First-principles data

We ran SevenNet-l3i5 (machine-learned potential) on tetragonal NbTiN (P4/nmm) and found that its energy of formation is -0.90 eV per atom.

We ran PBEsol on Ti3Pt5 (P4/mmm) and found that its energy of formation is -0.90 eV per atom.

When tetragonal Ta2AgGa5 (P4/mmm) is calculated with PBEsol, the energy of formation is -0.03 eV per atom.

We ran r2SCAN on tetragonal Hf4CuZn (P4/mmm) and found that its energy of formation is -0.17 eV per atom.